Computed values

formula & symmetry & theory & states at Fermi level with spin-orbit coupling [per eV per atom] \\
\hline
YNi4Sb2 & P42/mnm & r2SCAN & 0.65 \\